wurtzite-stannite CdGeLi2S4 | DD-r2SCANH with spin-orbit coupling | offset of the lowest direct gap above the band gap computed with DD-r²SCANH: 0.00 eV
Ca5N6Si2 (C2/m, #12) | DD-r2SCANH | offset of the lowest direct gap above the band gap computed with DD-r²SCANH: 0.04 eV
SSnTe (P2_1/c, #14) | DD-r2SCANH with spin-orbit coupling | offset of the lowest direct gap above the band gap computed with DD-r²SCANH: 0.23 eV
Ga2O7Si2 (P2_1/c, #14) | DD-r2SCANH with spin-orbit coupling | offset of the lowest direct gap above the band gap computed with DD-r²SCANH: 0.03 eV